We ran DFT (PBEsol) on the band of the bend of OH bonded to Hf and O (mixed with the torsion of OH bonded to Si; bend of OH bonded to Hf and Si; the lower in wavenumber of 2 such; 2 modes per cell) at the reacting site after the step O-HfCl3* + H2O2 → O-HfCl2(OOH)* + HCl (earlier: HfCl4 binds at O-H and loses Cl as HCl) on (101)-oriented alpha-cristobalite SiO2 with 4.9 Q3 Si-OH surface sites per nm² (1.6 nm² supercell) (remark: such values missed their lab check in r2SCAN+rVV10; the product may have lower forms; less sure, as it couples to atoms that were held) and found that its intensity-weighted harmonic frequency ΣI_iω_i/ΣI_i is 684 cm-1.